Simulation summary

hybrid DFT (HSE06) gives Ru4Ag2CuNi5 [Cm] (Cm order with 22% unlike pairs) (remark: doubtful: it includes the strain energy of another functional's geometry) an energy difference ΔE with respect to the Cm arrangement having 44% dissimilar-atom pairs of -0.988 meV/atom. DFT (r2SCAN) predicts that In4Se5S3 [Cm] (Cm order with 52% unlike pairs) (remark: doubtful: it includes the strain energy of another functional's geometry) has an energy difference ΔE with respect to the Cm arrangement having 44% dissimilar-atom pairs of -3.608 meV/atom. WC predicts that B2SbAs [P3m1] (remark: doubtful: it includes the strain energy of another functional's geometry) has an energy difference ΔE with respect to the Cm arrangement having 44% dissimilar-atom pairs of 10.14 meV/atom. DFT-LDA predicts that Zn2SSe [Cm] (Cm order with 61% unlike pairs) has an energy difference ΔE with respect to the Cm arrangement having 44% dissimilar-atom pairs of -3.550 meV/atom. HISS predicts that HfZr2S2Te3Se [P1] (Cm order with 31% unlike pairs) (remark: doubtful: it includes the strain energy of another functional's geometry) has an energy difference ΔE with respect to the Cm arrangement having 44% dissimilar-atom pairs of -3.215 meV/atom. MS2 predicts that Ga2AlP3 [Cm] (Cm order with 39% unlike pairs) (remark: doubtful: it includes the strain energy of another functional's geometry) has an energy difference ΔE with respect to the Cm arrangement having 44% dissimilar-atom pairs of -0.067 meV/atom.